Simulation summary

Formula  Space group  Case  Theory  Remark  Result
rhombohedral AlLaO$_{3}$  #167  (Hf$_{Al}$ + Ca$_{La}$) complex, minimum-energy configuration at every charge state  DD-r2SCAN  rough, as the host's stress is far from linear; depends on the cell's size; not checked against measurements  pressure coefficient of the (+1/0) transition level relative to the valence band maximum -7 meV/GPa; pressure coefficient of the (+1/0) transition level relative to the conduction band, as depth below the CBM -2 meV/GPa
α-quartz SiO2  P3221  vacancy of O next to a vacancy of Si, in its lowest form at each charge  DFT-r2SCAN  depends on the cell's size; not checked against measurements  pressure coefficient of the (0/-1) transition level relative to the valence band maximum 68 meV/GPa; pressure coefficient of the (0/-1) transition level relative to the conduction band, as depth below the CBM 25 meV/GPa